First-principles data

r²SCAN gives O vacancy near the amorphous HfO2/amorphous InGa3Zn2O8 interface (layer: amorphous HfO2, distance from interface 1: 1.0 Å, bonded atoms: 3 Hf) (remark: one site in one model; includes a wider rearrangement of the stack; a lower structure may be missing; the same calculation in HSE06 missed its lab check) an effective correlation energy U (charge +1) of -0.93 eV.

r2SCAN molecular dynamics gives one impact of a neutral 25 eV Ar atom on Br-passivated 2×1 Si(100) surface with each dimer atom capped by a single Br (incident along the normal, on a line that passes 0.53 Å from Si 2.5 Å below the top and 1.39 Å from Si 3.8 Å below the top, slab at 0 K) (remark: one trajectory, not a mean) a kinetic energy of the atoms that stay (at the run's end, after 540 fs) of 6.48 eV, a gain in potential energy (at the run's end, after 540 fs) of 7.98 eV and an energy carried off by the damping that stands for the surrounding solid (at the run's end, after 540 fs) of 9.16 eV.

HSE predicts that Y_In in InAl7N8 (Cm) (ordered phase of the alloy) has a highest stable charge of 1 e and a lowest stable charge of 0.00 e.

DD-PBE0 predicts that amorphous In-Zn-O (In:Zn = 1:3) containing one interstitial O2 molecule (void-adjacent site where it sits as triplet O2 in charge state 0, one O not bonded to any metal, the other bonded to Zn at 2.30 Å) (remark: a learned potential made the glass; not checked against measurements, and a related check on crystals missed; one site in one model) has an effective correlation energy U of 0.26 eV.

r2SCAN+rVV10 predicts that NbOI2-type monolayer NbOI2 (at -2% strain along the metal-oxygen chain axis with the other axis held, relaxed from a polar start) (remark: this method missed its lab check; it has no polar well) has a polar displacement of the metals along the metal-oxygen chain axis of 0.000 Å.

r²SCAN predicts that the antipolar Pbca polymorph of HfO2 co-substituted with gadolinium (6.25% of metal sites) and scandium (6.25% of metal sites) and compensated by oxygen vacancies (3.12% of oxygen sites) (0 GPa, Hf28Gd2Sc2O62 quasirandom supercell, single configuration) (remark: not checked against measurements) has a shortest edge of the pseudocubic cell of 5.042 Å, a middle edge of the pseudocubic cell of 5.113 Å and a longest edge of the pseudocubic cell of 5.238 Å.

HSE predicts that B-substituted wurtzite Ga0.75Sc0.25N (8.33% cation-site substitution) (0 GPa, Ga32Sc12B4N48 quasirandom supercell, single configuration) (remark: not checked against measurements) has a static permittivity perpendicular to c (at fixed strain) of 10.69 and a static permittivity along c (at fixed strain) of 12.29.

HSE06-D3//r2SCAN+rVV10 predicts that EtNH2 adsorbed on hydroxylated anatase TiO2(001), with 4.7 terminal OH per nm² (coverage 0.78 per nm², reacted: C2H8N (with H from the surface, unbound)) (remark: not checked against measurements; the real surface's reconstruction is left out; other products may be lower) has a reactive adsorption energy from the gas (negative if exothermic) of -1.28 eV.

PBEsol on rescaled r2SCAN geometries gives P_i in Rh (Fm-3m) (preferred site, P with 6 Rh nearest neighbors, PH3 as P source and H2 as by-product) (remark: not checked against measurements) a solution energy (without zero-point energy) of 0.92 eV and a solution energy (with zero-point energy from r2SCAN) of 0.78 eV.

transition-state theory on optB88-vdW//r2SCAN+rVV10 predicts that the reaction [C5H4N]* + MoO2Cl2 → Cl* + [C5H4N]MoO2Cl* at a full inhibitor layer of pyridine (bound by pyridine → C5H4N* + H*; 3.8 per nm²) on bare C54-TiSi2(001) (1.57 nm² cell, gas at 10 Pa) (remark: not checked against measurements; from a constrained structure, not a true saddle; the adsorbed precursor is ionized, so this holds only at about one per cell; the slab has a lower form; with estimated vibrations) has a log10 of the rate constant of the reaction from the adsorbed state in s⁻¹ (400 °C) of 2.9.

rev-vdW-DF2 gives adsorbed BO on Ni/Si-terminated NiSi(111) (remark: this method missed its lab check) a formation energy (against BH3(g), H2O(g) and H2(g)) of -2.25 eV.

rev-vdW-DF2 predicts that the reaction SiClCH3* → CH3* + SiCl* on Ru/Si-terminated CsCl-type RuSi(110) (remark: not checked against measurements) has a reaction energy (each species adsorbed separately) of 0.74 eV.

RPBE//r2SCAN+rVV10 predicts that the etch step *MoOF2 + *F → MoOF3(g) (the Mo is an adatom, and takes F from the terrace) on Mo(110) with 8.0 F per nm² on its terrace (1.12 nm² cell) (remark: not checked against measurements; a structure isn't fully relaxed) has a reaction energy (to the adsorbed products, before desorption) of 0.30 eV and a reaction energy (to the adsorbed product in its lowest form found) of 0.00 eV.

RPBE//rev-vdW-DF2 predicts that Cu(hfac)2 adsorbed on Al-terminated θ-CuAl2(001) precovered with 0.5 hfac per nm² (1.83 nm² cell, hfac: hexafluoroacetylacetonate) (remark: the same calculation in rev-vdW-DF2 missed its lab check on clean surfaces; an adsorbed state may be short-lived; it may split as it lands) has an adsorption energy (negative if bound) of -2.60 eV and a change in adsorption energy from the clean surface (positive if weaker) of 0.68 eV.

rev-vdW-DF2 predicts that Al(C2H5)Cl2 on the Al-terminated (100) surface of RuAl has a shortest bond from adsorbate Al to surface Ru of 2.55 Å, a shortest bond from adsorbate Al to surface Al of 2.80 Å, a shortest bond from adsorbate Cl to surface Al of 2.37 Å, a Al-C bond length within the adsorbate of 1.99 Å, a C-C bond length within the adsorbate of 1.53 Å and a Al-Cl bond length within the adsorbate of 2.35 Å.

PBEsol + defect scattering theory gives Re on Si's site in MoSi2 (I4/mmm) (remark: not checked against measurements; only the initial slope, as a whole at.% may add far less; may not be converged with the cell's size; spin-orbit coupling would change it) a residual resistivity in the dilute limit (averaged over directions) of 90.4 μΩ cm per at.%.

optB88-vdW//rev-vdW-DF2 predicts that adsorbed NH2 on Al/Ni-terminated NiAl(110) (remark: the same calculation in rev-vdW-DF2 missed its lab check) has a formation energy (against NH3(g) and H2(g)) of -0.53 eV.

GGA-PBEsol predicts that Al on Ti's site in a stack of amorphous HfO2 and amorphous SiO2 between TiN(001) electrodes with 1.7 more O per nm² (in the electrode's outer plane at interface 1 (with the amorphous HfO2), at a site bonded to 5 N + 1 O, 8.6×10¹³ per cm²) (remark: one site in one model) has a Bader charge of the Al atom of 2.48 e.

transition-state theory on optB88-vdW//r2SCAN+rVV10 predicts that bis(ethylcyclopentadienyl)ruthenium adsorbed on a full inhibitor layer of benzotriazole (bound by benzotriazole → C6H5N3*; 1.9 per nm²), less one molecule per cell, on clean (0001) facet of Ru (1.57 nm² periodic slab model) (remark: not checked against measurements; with estimated vibrations) has a Arrhenius activation energy of molecular desorption (250 °C) of 1.48 eV, a log10 of the rate constant of molecular desorption in s⁻¹ (150 °C) of 0.8, a log10 of the rate constant of molecular desorption in s⁻¹ (250 °C) of 4.2 and a log10 of the rate constant of molecular desorption in s⁻¹ (350 °C) of 6.5.

ωB97M-V without VV10//ωB97X-D3(BJ) gives gaseous Rh(allyl)(CO)2 (name: (allyl)dicarbonylrhodium) (remark: not checked against measurements) a mean static electronic polarizability of 15.0 Å³.

r2SCAN + transition-state theory with a kT/h prefactor predicts that a Si dangling bond back-bonded to three Si atoms near the interface of a Si(001)/SiO2/HfO2 stack (0.4 Å into the Si from interface 1, the upper (001) face of Si against SiO2, total charge 0, reaction: Si-H → bare Si + H in a nearby bond) (remark: one path at one site in one model; the products have a lower arrangement; the same calculation in HSE06 missed its lab check) has a log10 of the zero-point-corrected reverse rate per second (at 125 °C) of 5.4 and a log10 of the zero-point-corrected reverse rate per second (at 400 °C) of 8.7.

r²SCAN gives the Σ59 (7-13)[11-2] symmetric tilt grain boundary in bcc W (remark: not checked against measurements) a work of separation of 5.02 J/m².

ωB97M-V without VV10//ωB97X-D3(BJ) predicts that gaseous Ni(dmap) (name: (1-dimethylamino-2-propoxo)nickel) has a dipole moment of 5.05 D.

r2SCAN+rVV10 predicts that WF6 adsorbed on a full inhibitor layer of bis(dimethylamino)dimethylsilane (bound by SiMe2(NMe2)2 + H* → SiC4H12N* + C2H7N; 2.1 per nm²), less one molecule per cell, on amorphous SiO2 with 4.1 OH per nm² (1.45 nm² cell) (remark: one patch of a glass that a learned potential made; the reference layer relaxed to a lower form; the slab has a lower form) has a shortest distance from the molecule's F to the surface's H of 2.44 Å, a height of the precursor's W above the undisturbed layer's top heavy atom of -1.2 Å and a net Bader charge of the adsorbed molecule of -0.03 e.